Within RPBE, Al diffusion along the coincidence interface of Rh(111) with Al-terminated α-Al2O3(0001) (matched at 3:1 surface cells, rotated by 30°, Al2O3 strained by -2.2% and -2.2%) (remark: the same calculation in r2SCAN missed its lab check; an idealized interface; the cell's two interfaces act on each other across the thin layer) is found to have a migration barrier of the Al_Rh–V_Rh complex in the [1̄01] direction of 1.36 eV, a migration barrier of the Al_Rh–V_Rh complex in the [12̄1] direction of 1.36 eV, an Em(Al_i) along [1̄01], interstitial or interstitialcy of 1.49 eV and an Em(Al_i) along [12̄1], interstitial or interstitialcy of 1.49 eV.